Computed values

Formula  Symmetry  experiment  Method  Remark  net spin moment [μ_B/atom]
NbFeMn2O6  R3  -  r2SCAN+U  -  0.0
Pd2CoCs2S4  Fmmm  -  HSE  the magnetic order is undecided  0.0
C15 Al2Ca  Fd-3m  -  r²SCAN  -  0.0
Co23Zr6  Fm-3m  -  r²SCAN  -  1.1
AlSiTe  R-3m  -  optB86b-vdW  -  0.0
BiSr2  I4/mmm  -  r²SCAN  -  0.0
spinel zinc iron oxide  Fd-3m  -  r²SCAN  -  0.0
OsMn3V4  Pmmm  -  r²SCAN  -  0.1
β-iron monoboride  Pnma  saturation moment per atom = 0.56 μB (FeB type, bulk magnetic measurements)  r²SCAN  -  0.0
MoNa3O4  Pmn2_1  -  r2SCAN+U  the magnetic order is undecided  0.1
spinel magnesium thioaluminate  -  -  r²SCAN  -  0.0
Hf4BN3  Pm-3m  -  r²SCAN  -  0.0